First-principles data

| formula | space group | theory | result |
|---|---|---|---|
| barium bismuth cobalt oxide Ba2BiCoO5 | Pna2_1 | r²SCAN+U | magnetization M 0.00 μB/atom |
| cesium potassium arsenide CsK2As | Fm-3m | r²SCAN+rVV10 | magnetization M 0.00 μB/atom |
| Nb-Cr-In compound Nb3Cr2In | P-1 | r2SCAN meta-GGA | mean atomic volume 17.2 A^3/atom |
| Zr-Nb-Al compound ZrNbAl | Cmmm | r2SCAN meta-GGA | crystallographic density Dx 6.26 g/cm³; formation energy with respect to competing phases 66 meV atom⁻¹; cohesive energy per atom 5.56 eV per atom; total DOS at the Fermi energy 0.98 per eV per atom |